Computed values

Calculations on the neutral B interstitial in tetragonal Ba2 Cu4 Sb3 Sn1 [P-4m2, #115] (supercell size: 30 atoms) with HSEsol yield a density of states within about 0.4 eV of the Fermi energy of 0.267 states/eV per atom. Calculations on a sheet of SiP2 with hybrid DFT (HSE06) yield a calculated widest band gap in the vicinity of the Fermi level of 2.326 eV and a calculated E_LUMO − E_HOMO of 2.326 eV. With r2SCAN+SOC, we obtain for the (110) surface plane of tetragonal Cu2 Hf3 Rh1 [P4/mmm, #123] (slab thickness = 9.2 Å) an E_vac − EF of 4.0 eV. With r2SCAN+rVV10, we obtain for the (100) surface of MgSc2Sn2 [P4/mbm] (7.4 Å film) a γ_surf of 1.3 J/m².